First-principles data

When Bi3SbV4O16 in P2 (-1.6% biaxial strain in the (100) plane) is calculated with revM06, the calculated energy band gap is 4.83 eV.
We ran LAK on Ga3N2As in R3, no. 146 (constrained to the Ga3N2P lattice) and found that its calculated energy band gap is 0.44 eV.